Crystal; Symmetry; System; Functional; Remark; Result
2H-niobium diselenide; -; zirconium replacing niobium (ZrNb), 1 of 8 replaced; r2SCAN+D3(BJ); doubtful: the cells may differ in a second way, such as a distortion that only some of them made, so their differences needn't come from the stated change; density of states N(E) averaged over approximately EF ± 0.4 eV 0.601 states/eV per atom
orthorhombic manganese selenate (MnSeO₄); Pnma; nitrogen replacing oxygen (NO) (2-fold site), 6.25% N-doped; HSE06 hybrid DFT; not the ground state; "cell parameter a 9.096 Å; b 7.060 Å; lattice constant c 5.014 Å; avg. dopant–NN distance 1.670 Å; lattice volume change on a per-atom basis -2.540 %"
Hf3TiS7Se; Cm; neutral S vacancy (site 3 of 7), 36-atom cell, from the pure elements; r2SCAN+D3(BJ); -; formation enthalpy 3.51 eV
monoclinic Ni₃Si₄; C2/m; -; r2SCAN+rVV10; -; density of states N(E) averaged over approximately EF ± 0.2 eV 0.312 states/eV per atom
Li3Tl2Br5; C2/m; (010) surface, 4.2 Å film; DFT-LDA; -; theoretical minimum direct band gap 3.986 eV
LaRu4B4; P42/n; Ce substituting for La, 1 in 4; optB88-vdW; doubtful: it includes the strain energy of another functional's geometry; substitutional energy -0.08 eV
tetragonal AgGaS₄Zn₂(100) slab; I4̄2m; 8.2 Å thick film; HISS; -; electron affinity 4.22 eV
tetragonal BiMnNa; P4/nmm; germanium replacing bismuth (GeBi), 1 of 8 replaced; MACE-MPA-0 (machine-learned potential); doubtful; substitutional energy 0.09 eV
CrAs2; Pnn2; -; SCAN+rVV10; -; max. atomic spin moment ms 2.594 μ_B
rhombohedral Ag₂Ca₄GaZn(112̄0) slab; R3̄m; 5.1 Å thick film; MACE-MPA-0 (machine-learned potential); -; γ_surf 0.52 J m-2
Ag8In3; C2/m; (110) surface, 11.2 Å film; r2SCAN meta-GGA; -; γ_surf 0.92 J m-2
Cs2K2NiO4; Cm; -; HSE06 hybrid DFT; -; volume per atom 21.8 Å³/atom
monoclinic F₅Pd; C2/c; neutral fluorine vacancy (VF) (site 2 of 3), cell size N_atoms = 36; r2SCAN+D3(BJ); -; density of states N(E) averaged over approximately EF ± 0.4 eV 0.833 states/eV per atom
tetragonal Al₃Hf₁₂Mg; P4/mmm; neutral native hafnium interstitial (Hfᵢ), 32-atom host supercell, chemical potentials taken from the elemental phases; DFT (PBEsol); -; formation enthalpy 5.20 eV
hexagonal Ga₆ScY₂(101̄0) slab; P6/mmm; 12.7 Å thick film; DFT (PBEsol); -; work function Φ 4.16 eV
Ti3Nb2; I4/mmm; neutral H interstitial, 25-atom cell; r2SCAN meta-GGA; -; greatest distance moved by any host atom 0.184 Å